junction between Ge₀.₀₉₃₇₅Si₀.₉₀₆₂₅ and Ge₀.₅₉₃₇₅Si₀.₄₀₆₂₅ on a (001) Si₀.₇₅Ge₀.₂₅ substrate / HSE06 + SOC / conduction band discontinuity ΔE_c (positive if higher in Ge0.59375Si0.40625) 0.296 eV / valence band discontinuity ΔE_v (positive if higher in Ge0.09375Si0.90625) -0.449 eV / calculated E_g(Ge0.09375Si0.90625) 0.986 eV / calculated E_g(Ge0.59375Si0.40625) 0.834 eV
monoclinic ordered Ge₀.₂₅Si₀.₇₅O₂ (C2) / r2SCAN / magnetic moment per atom 0.00 Bohr magnetons per atom
orthorhombic Cu₃Sn (021)/hexagonal Li₃As (0001) stack / r2SCAN+rVV10 with HSE06 band edges (remark: this method failed a lab check: a barrier's change between two metals on one substrate) / n-type Schottky barrier height 0.478 eV / p-type Schottky barrier height 0.604 eV
cubic NaF (100)/anti-K2NiF4-type Ca₄P₂O (001) heterostructure / r2SCAN+rVV10 with HSE06 band edges / valence band discontinuity ΔE_v (positive if higher in NaF) -5.70 eV / conduction band discontinuity ΔE_c (positive if higher in NaF) 1.10 eV
α-GaF₃ (101̄4)/rhombohedral LaSb₅O₁₂ (101̄4) stack / r2SCAN+rVV10 / ideal work of separation (W_sep) 0.888 J m-2 / minimum atom–atom distance between film and substrate 1.81 Å / interfacial dipole energy 2.05 eV
rock-salt ScAs (Fm-3m) / r2SCAN+rVV10 / rigidity modulus 63 GPa / Young's modulus 154 GPa
cubic BaF₂ (110)/chalcopyrite AgAlTe₂ (110) stack / r2SCAN+rVV10 / ideal work of separation (W_sep) 0.807 J m-2 / minimum atom–atom distance between film and substrate 1.72 Å / interfacial dipole energy -1.81 eV
orthorhombic RuP₂ (010)/orthorhombic MgTi₂O₅ (001) stack / r2SCAN+rVV10 / ideal work of separation (W_sep) 0.888 J m-2 / minimum atom–atom distance between film and substrate 2.62 Å / interfacial dipole energy 1.42 eV